Computed values

## tetragonal Ru₂Rh₄InGa₅ in No. 139
DFT (LDA) results
electronic DOS in a window of about ±0.4 eV centered on the Fermi energy: 0.371 states/eV per atom